DFT results

According to r2SCAN+rVV10, polar orthorhombic HfO₂ (space group 29) with cation-site Ba at 3.12% and compensating O vacancies on 1.56% of the O sublattice ((001) layer, +2% biaxial strain, one quasi-random Hf₃₁BaO₆₃ structure, lowest polarization-inversion path found with no constraint on the path, 32 formula units) has a volume per cation site at the transition state of 34.62 Å3 and a calculated bandgap (at the transition state) of 4.36 eV.
According to optB86b-vdW on r2SCAN geometries, a tin dopant on an aluminum site (Sn(Al)) in titanium aluminum nitride (TiAlN₂) (I4₁/amd, tetragonal) (alloy with ordered site occupancies) (remark: not checked against measurements) has an E_sol(Sn), μ_Sn = E_bulk(Sn), μ_Al = E_bulk(Al) of 5.58 eV.
At the r2SCAN+rVV10 level, the band of the rock of CH3 bonded to C (mixed with the rock of CH3 bonded to N; the highest in wavenumber of 4 such; 3 modes per cell) at the reacting site after the step Ge-H* + Hf(NEtMe)4 → Ge-Hf(NEtMe)3* + HNEtMe on hydrogen-terminated germanium (100)-(2×1) with one hydrogen atom at each end of every dimer (cell covering 1.3 square nanometres) (remark: not checked against measurements; this method's intensities are noisy on Si and Ge, and weak ones by twofold or more; the product may have lower forms) shows an IR intensity per cell with the field normal to the surface of 4.0 km/mol.
At the PBEsol on r2SCAN+rVV10 geometries level, a free-standing HfO₂ slab (parent phase: non-polar orthorhombic Pbcn, orientation: (111), cation layers: 5) (orientation referred to a 4.9 Å × 5.7 Å × 5.2 Å cell, in-plane strain ε_xx = ε_yy = -1.5%, uncovered faces) (remark: not checked against measurements) shows an energy of the bulk counterpart under the same strain above the strain-free bulk P21/c phase of 150.3 meV per cation.
According to RPBE on rescaled r2SCAN geometries, an isolated [100] nanowire with a diameter of 0.46 nm, made of Al₃Sc (scandium trialuminide) (Pm-3m, cubic) (4 atoms per unit cell, composition Al₃Sc) has a maximum atomic magnetic moment of 0.32 μ_B, an algebraically smallest magnetic moment on any atom (largest moment defined as positive) of 0.00 μ_B and a Σμ_i over all atoms in the 4-atom cell of 0.45 μ_B.
According to r2SCAN+rVV10, Ag_3 on 2D hexagonal BN (monolayer) (energetically preferred 3D or upright adsorption geometry) has a shortest intracluster Ag–Ag distance of 2.56 Å, a distance to the nearest surface N atom of 2.39 Å, a Bader charge transfer from the cluster to the support (positive when the cluster loses electrons) of -0.03 e, a Hirshfeld-partitioned net spin moment on the supported cluster of 0.9 μ_B and a cluster adhesion energy referenced to the unrelaxed gas-phase cluster in its supported shape (positive means bound) of 0.80 eV.
According to LAK, NbVP (Pnma) (r2SCAN structure, axes b < a < c) has an a-axis ρ₀λ figure of merit in the constant-mean-free-path approximation of 9.66 ×10⁻¹⁶ Ω m², a resistivity–mean free path product for transport along b, constant-λ approximation of 12.1 ×10⁻¹⁶ Ω m², a resistivity–mean free path product for transport along c, constant-λ approximation of 14.0 ×10⁻¹⁶ Ω m² and a resistivity times electron mean free path (same λ for all states, from the directional mean of the conductivity) of 11.6 ×10⁻¹⁶ Ω m².
According to LDA, a bilayer of α-In2Se3-type In2S3 (fourfold side up) on α-In2Se3-type In2S3 (fourfold side down) sliding from AbBcA BaCcB to AbBcA CbAaC stacking (site order: bottom to top, uppercase = anion) (remark: not checked against measurements) has a C11 component of the monolayer's 2D stiffness tensor of 82.9 N/m and a C12 component of the monolayer's 2D stiffness tensor of 33.3 N/m.